Crystal  Symmetry  Case  Method  Spread of the onset of absorption between polarisations [eV]  Absorption coefficient at 589 nm [per μm]  Limiting solar efficiency of a film 500 nm thick [%]  Electronic permittivity by independent particles
K₂SnI₄  C2/m  gap: HSE06, wavelength: 589, thickness: 500  r2SCAN with independent particles and HSE06's gap  1.15  0.00  8.7  3.74